Calculated properties

rev-vdW-DF2 run on supported Sb6 cluster on low-cristobalite SiO2(101) covered with OSiMe3 at 2.4 groups/nm² and OH at 2.4 groups/nm², lowest form found, unreacted with the surface (remark: the same calculation in r2SCAN+rVV10 missed its lab check; an atom lies within the surface; may include a change of the surface itself; includes the cost of raising sunken adatoms to the surface) finished: average adatom–adatom binding energy per atom of the cluster, isolated-adatom reference (positive = attractive) = 2.23 eV, detachment energy of one atom to an isolated adatom = 2.67 eV
HSE06+D3(BJ)//r2SCAN+rVV10 run on 4-atom Co cluster on the β-Si3N4(10-10) surface terminated by 4.5 NH2 and 4.5 NH per nm², lowest form found, unreacted with the surface (remark: the same calculation in r2SCAN+rVV10 missed its lab check; may include a change of the surface itself; an atom lies within the surface) finished: average adatom–adatom binding energy per atom of the cluster, isolated-adatom reference (positive = attractive) = 0.86 eV
RPBE run on Mo_6/IrO2(110) (clean surface), lowest form found, unreacted with the surface (remark: the same calculation in r2SCAN+rVV10 missed its lab check; may include a change of the surface itself; a larger cell may hold a lower, longer shape; rests on an intact structure that is metastable against reacting with the surface; the thin slab distorts) finished: average adatom–adatom binding energy per atom of the cluster, isolated-adatom reference (positive = attractive) = 0.44 eV, detachment energy of one atom to an isolated adatom = 0.09 eV